We ran r²SCAN+SOC on a (010)-oriented surface of ZnCdO$_2$ in Cmc2$_1$ (12.6 Å slab) (remark: doubtful: it includes the strain energy of another functional's geometry) and found that its surface energy is 1.24 J/m².